Q: What does B3LYP-D4/C-PCM give for the intermediate in the aqueous cleavage of the Si-As bond of SiH2(OH)-AsH2 (a cluster model of arsenic-doped silicon) by water (helped by H3PO4) (3 further explicit waters, etchant at 1 mol/L, direct path with no adduct; at this point: with the bond whole)?
A: The interatomic distance r(Si-As) for the bond to the departing group is 2.412 angstrom.